{"compound": "B3GaHfTa", "space_group": "Cmcm, no. 63", "method": "r²SCAN", "net magnetic moment [μB per atom]": 0.00}
{"compound": "GaRb2Sb2", "space_group": "Pnma, no. 62", "method": "r2SCAN+rVV10", "shear modulus [GPa]": 8, "Young's modulus [GPa]": 21}
{"compound": "Al18AsN17", "space_group": "Fmm2, no. 42", "method": "r2SCANh", "theoretical band gap with spin-orbit coupling [eV]": 2.32, "density [g/cm³]": 3.39, "energy above competing phases [meV/atom]": 118}
{"compound": "Zr3MnPd12", "space_group": "P4/mmm", "method": "r²SCAN", "remark": "the magnetic order is undecided", "largest atomic moment [μB]": 4.28, "magnetisation [T]": 0.00, "size of the spin polarisation at Fermi level [%]": 0.00, "lead of parallel spins over the best other order [meV per magnetic atom]": -1}
{"compound": "ILaTe", "space_group": "Pnma, no. 62", "method": "r2SCAN+rVV10", "formation energy [eV per atom]": -1.76}
{"compound": "Al3FeRu2", "space_group": "Cmmm, no. 65", "system": "non-spin-polarized", "method": "r²SCAN", "shear modulus [GPa]": 111, "Young's modulus [GPa]": 284}
{"compound": "rock-salt AsEr", "method": "r²SCAN", "density [g/cm³]": 8.48, "energy above competing phases [meV/atom]": -471, "states at Fermi level [per eV per atom]": 0.08}
{"compound": "BeGa5Mg3", "space_group": "Pnma, no. 62", "method": "r²SCAN", "volume [Å³ per atom]": 17.5}
{"compound": "Ba2O3", "space_group": "P4/nmm, no. 129", "method": "r²SCAN", "electronic permittivity": 3.70, "lowest optical vibration at Γ [cm⁻¹]": 35, "highest vibration at Γ, with the longitudinal shift [cm⁻¹]": 916}
{"compound": "K4MgS3", "space_group": "C222_1, no. 20", "method": "r2SCAN+rVV10", "volume [Å³ per atom]": 29.7}
{"compound": "B15Cu15InLiS32", "space_group": "P1, no. 1", "system": "(011) facet", "method": "r²SCAN", "remark": "may be polar", "surface energy [J/m²]": 0.39}
{"compound": "hafnon (HfO4Si)", "method": "G₀W₀@r2SCAN", "least direct gap by G0W0 from r2SCAN [eV]": 8.59, "excess of the least direct gap over the band gap by G0W0 from r2SCAN [eV]": 0.37}
{"compound": "GeNa2S4Sr", "space_group": "I-42m, no. 121", "method": "r²SCAN", "electrons' distance to the next band at their edge [eV]": 1.79, "holes' least distance to the next band, among the states near their edge [eV]": 0.08, "hole mass in the lightest direction [mₑ]": 1.28, "hole mass in the heaviest direction [mₑ]": 2.51, "distance from the holes' edge to the other spin's [eV]": 0.00, "holes' distance to the next band at their edge [eV]": 0.13}
{"compound": "C4ScZr3", "space_group": "R-3m, no. 166", "method": "r²SCAN", "net magnetic moment [μB per atom]": 0.00}
{"compound": "C6Hf5Nb2O2", "space_group": "R-3m, no. 166", "method": "r²SCAN", "bulk modulus [GPa]": 138}
{"compound": "Mg11Sc4Si", "space_group": "P2_1/m, no. 11", "method": "r²SCAN", "net magnetic moment [μB per atom]": 0.00}
{"compound": "Hf4TaN4H", "space_group": "I4/m", "system": "(101) surface", "method": "GGA-PBEsol", "surface energy [J/m²]": 2.51}
{"compound": "Al4Ni7Ta4", "space_group": "P-43m, no. 215", "method": "r²SCAN", "volume [Å³ per atom]": 13.6}
{"compound": "Nd2Te3O12", "space_group": "P-3m1", "method": "HSE", "remark": "4f levels left out", "theoretical band gap [eV]": 4.22}
{"compound": "CsHf6Te2", "space_group": "I4/mmm, no. 139", "method": "r2SCAN+rVV10", "volume [Å³ per atom]": 25.5}
{"compound": "CsGaTe2", "space_group": "I4/mcm, no. 140", "method": "r2SCAN+rVV10", "mean surface energy of the equilibrium shape [J/m²]": 0.28, "share of the equilibrium shape on its main form of face [%]": 42, "flatness of the equilibrium shape": 1, "elongation of the equilibrium shape": 1.23, "sphericity of the equilibrium shape": 0.96, "formation energy of a 5 nm particle [eV per atom]": -0.782}
{"compound": "TlTi4V2O4N4", "space_group": "P21", "method": "r²SCAN", "volume [Å³ per atom]": 11.8}
{"compound": "B9Mn8Si2V", "space_group": "Cmcm, no. 63", "system": "(010) facet", "method": "r²SCAN", "surface energy [J/m²]": 2.50}
{"compound": "Sc3Hf2N4", "space_group": "C2/m", "system": "(201) surface", "method": "r²SCAN", "surface energy [J/m²]": 2.01}